DFT results

According to BEEF-vdW, Ca3Mg5Pd2 [P4/mbm] (compare: mixture) has a formation energy calculated with the BEEF-vdW functional of -0.384 eV per atom, a σ(ΔEf) over the BEEF-vdW ensemble of 0.089 eV per atom, an ensemble error estimate for the energy with respect to the mixture of competing phases of 10 meV atom⁻¹ and a fraction of ensemble samples in which its formation from the competing phases is energetically favourable of 0.0 %.
According to BEEF-vdW, Bi3 Sr1 [#139] (compare: mixture) has a formation energy calculated with the BEEF-vdW functional of -0.396 eV per atom, a σ(ΔEf) over the BEEF-vdW ensemble of 0.087 eV per atom, an ensemble error estimate for the energy with respect to the mixture of competing phases of 36 meV atom⁻¹ and a fraction of ensemble samples in which its formation from the competing phases is energetically favourable of 12 %.
According to BEEF-vdW, Be1 Pt1 Zn1 [#63] (compare: mixture) has a formation energy calculated with the BEEF-vdW functional of -0.465 eV per atom, a σ(ΔEf) over the BEEF-vdW ensemble of 0.071 eV per atom, an ensemble error estimate for the energy with respect to the mixture of competing phases of 13 meV atom⁻¹ and a fraction of ensemble samples in which its formation from the competing phases is energetically favourable of 0.0 %.
At the BEEF-vdW level, Co2AlGe2 [P-3m1] (compare: unasked) shows a formation energy calculated with the BEEF-vdW functional of -0.222 eV per atom and a σ(ΔEf) over the BEEF-vdW ensemble of 0.081 eV per atom.
At the BEEF-vdW level, Cl3 H1 K6 [#156] (compare: mixture) shows a formation energy calculated with the BEEF-vdW functional of -1.303 eV per atom, a σ(ΔEf) over the BEEF-vdW ensemble of 0.122 eV per atom, an ensemble error estimate for the energy with respect to the mixture of competing phases of 3 meV atom⁻¹ and a fraction of ensemble samples in which its formation from the competing phases is energetically favourable of 0.0 %.
At the BEEF-vdW level, ZrRu2Zn [Fm-3m] (compare: elements) shows a formation energy calculated with the BEEF-vdW functional of -0.304 eV per atom and a σ(ΔEf) over the BEEF-vdW ensemble of 0.077 eV per atom.
According to BEEF-vdW, Ni2 Te2 Ti1 [#166] (compare: unasked) has a formation energy calculated with the BEEF-vdW functional of -0.444 eV per atom and a σ(ΔEf) over the BEEF-vdW ensemble of 0.084 eV per atom.
Measurements on ScAs (Fm-3m) find a formation enthalpy of -272.7 kJ/mol (NaCl type, 298 K). At the BEEF-vdW level, rock-salt ScAs [#225] (compare: elements) shows a formation energy calculated with the BEEF-vdW functional of -1.346 eV per atom and a σ(ΔEf) over the BEEF-vdW ensemble of 0.193 eV per atom.